First-principles data

compound & symmetry & case & theory & result \\
\hline
ruthenium metal (Ru) & P6₃/mmc, #194 & Cl adatom on the (0001) surface, Cl coordinated to 1 edge Ru at the A step (close-packed, square microfacet) of the unreconstructed stepped (011̄9) surface, 10.5 Å mean terrace width, A/B steps alternating, 1 Cl every 8.1 Å along the step & DFT-PBEsol & vertical distance above the unrelaxed step edge 1.82 Å; lateral offset from the unrelaxed step edge toward the lower terrace 1.07 Å; d_min(Cl-Ru) 2.23 Å \\
copper (Cu) & Fm3̄m, #225 & W solute atom at the (100) surface, (9 1̄ 1) vicinal slab, no reconstruction, steps ∥ [011], terraces 11.4 Å across, 1 W/7.6 Å of step, W-for-Cu substitution in the surface layer at the step foot & DFT-PBEsol & vertical distance above the unrelaxed step edge -1.69 Å; lateral offset from the unrelaxed step edge toward the lower terrace 1.32 Å; d_min(W-Cu) 2.52 Å \\